Calculated properties

We ran DFT (r2SCAN) on cubic KSrHgAs (F-43m) and found that its volume is 29.6 Å^3/atom.

We ran PET-OMat-S (machine-learned potential) on cubic ZnRh2 (Fd-3m) and found that its min. optical phonon freq. at Γ (imag. as negative) is -109.4 cm⁻¹.

When monoclinic TiTaCu2 (P2/m) is calculated with SG4, the volume is 14.5 Å^3/atom.

We ran hybrid DFT (HSE06) on tetragonal BaMnPF (P4/nmm) and found that its enthalpy of formation is -2.09 eV per atom.

When rhombohedral Pb3MgSe2Te2 (R3m) (-1% (10-10) biaxial strain) is calculated with DFT (r2SCAN), the lattice constant a is 4.390 Å, the length of lattice vector c is 43.01 Å, the volumetric mass density is 7.425 g/cm³, the mean NN distance is 3.019 Å, the min. Se–1NN distance is 2.823 Å and the longest Se–neighbour distance in the first coordination sphere is 3.150 Å.

When rhombohedral BiScSeTe2 (R-3m) is calculated with hybrid DFT (HSE06) (remark: doubtful: it includes the strain energy of another functional's geometry), the enthalpy of formation is -0.91 eV per atom.

When Co2ZrSi2 (Fmmm) is calculated with PBEsol+DMFT, the largest paramagnetic-state d-shell local moment at long times is 0.122 Bohr magnetons, the maximum equal-time d-shell moment is 1.354 Bohr magnetons and the ratio of the quasiparticle effective mass to the band mass is 1.232.

When monoclinic BiAs2PS6 (Pm) is calculated with rVV10, the enthalpy of formation is -0.25 eV per atom.